Calculated properties

| Formula | Space group | Theory | Remark | Energy given off on taking up solid S [eV per S atom] |
|---|---|---|---|---|
| FeCo5Ga2 | I4/mmm, No. 139 | DFT-r2SCAN | the crystal is unstable | 1.50 |